| crystal | system | functional | remark | added area-specific resistance vs. the undoped boundary [fΩ m²] | ASR (area-specific resistance) [fΩ m²] | 1 − T̄ (T̄ = mean electron transmission probability) [%] | ballistic Landauer conductance per unit area [×10¹⁵ S/m²] |
|---|---|---|---|---|---|---|---|
| P at the symmetric Σ9 (114)[1-10] tilt GB in Ir (fcc) | substitutional at Ir site, 3.19 solute atoms/nm² | PBEsol + SOC + Landauer transport | the same calculation in r2SCAN missed its lab check on pure metals' clean boundaries; a lower structure may exist; may not be converged | 0.17 | 0.755 | 59.5 | 0.7888 |